DFT results

With vdW-DF-C09, we obtain for Al<sub>2</sub>GaYN<sub>4</sub> in Cm an electron effective mass of 0.24 m_e. Calculations on MgGeS<sub>2</sub> in P6<sub>3</sub>mc with SCAN+rVV10 yield a computed minimum vertical band gap of 2.391 eV. Calculations on Bi<sub>2</sub>MgF<sub>8</sub> in C2/m with r2SCAN+rVV10 yield a ΔH<sub>f</sub> of -2.96 eV atom⁻¹. With r²SCAN, we obtain for Ta2WN3 in Cm a ΔH<sub>f</sub> of -0.95 eV atom⁻¹.